We ran r2SCAN+rVV10 on Tl(0001) on MgF2(101) (rutile structure) (remark: this method failed a lab check: a work of adhesion's change between two substrates) and found that its W_sep is 0.31 J/m2, its Wad (capped at 2γ_metal) is 0.31 J/m2 and its wetting angle θ is 110 deg. When Ir (110) deposited on InS (100) is calculated with r2SCAN+rVV10 (remark: this method failed a lab check: work of separation), the W_sep is 2.55 J/m2. When orthorhombic SrZrO3 (001) deposited on InAs (110) is calculated with r2SCAN+rVV10, the W_sep is 1.20 J/m2, the minimum interfacial distance is 2.18 Å and the interface dipole potential step ΔV is -1.64 eV. When Bi2Se3 (0001) deposited on ThCl4 (100) is calculated with r2SCAN+rVV10, the W_sep is 0.13 J/m2, the minimum interfacial distance is 3.66 Å and the interface dipole potential step ΔV is 0.12 eV. We ran r2SCAN+rVV10 on SnSe (010) [Cmcm] deposited on LiRhO2 (10-14) and found that its W_sep is 1.26 J/m2, its minimum interfacial distance is 2.30 Å and its interface dipole potential step ΔV is -0.16 eV. When Pm-3m YMg(111) on P63/mmc MoTe2(0001) is calculated with r2SCAN+rVV10 (remark: this method failed a lab check: work of separation), the W_sep is 0.96 J/m2. We ran r2SCAN+rVV10 on P213 PtAl(100) on P42/mnm RuIn3(001) (remark: this method failed a lab check: work of separation) and found that its W_sep is 2.00 J/m2. We ran r2SCAN+rVV10 on tetragonal BaTiO3 (110) deposited on ZnSiAs2 (110) and found that its W_sep is 1.35 J/m2, its minimum interfacial distance is 1.69 Å and its interface dipole potential step ΔV is -1.69 eV.